{"compound": "monoclinic ZrO2", "system": "F_i–H_i center, charge -1, spin 1/2, about C1 symmetry, nucleus: Zr with 7 O at 2.08 to 2.27 Å, 3.24 Å from the atom with the most spin", "method": "DD-PBE0 on HSE06 geometries", "remark": "hardly checked against measurements for such a metal; this charge is never the stable one; the orbital term is left out, and may be large; the isotropic part lacks core polarization", "axial hyperfine parameter b of ⁹¹Zr (defined by A∥ = a + 2b) [MHz]": -5.49}
{"compound": "monoclinic HfZrO4", "space_group": "Pc", "system": "La_Hf center, polar orthorhombic phase, Hf and Zr in alternate (001) planes, charge 0, spin 1/2, about C1 symmetry, nucleus: Zr with 7 O at 2.05 to 2.23 Å, 3.18 Å from the atom with the most spin", "method": "HSE06 hybrid DFT", "remark": "a lower, rearranged state exists; the defect's images may have set the spin's place; the isotropic part lacks core polarization", "axial hyperfine parameter b of ⁹¹Zr (defined by A∥ = a + 2b) [MHz]": -0.33}